Simulation summary

According to r²SCAN, IrZnSn [P4/nmm] has a calculated band gap E_g of 0.00 eV.
According to HSE06, Sr3B2S6 [C2/m] has a calculated band gap E_g of 3.01 eV.
In experiments on BaGe2 (orthorhombic, Pnma), the band gap is 1.0 eV. According to HSE06, BaGe2 [P4332] has a calculated band gap E_g of 0.46 eV.
At the r²SCAN level, Fe₃Zn [Pm3̄m] shows a calculated band gap E_g of 0.00 eV.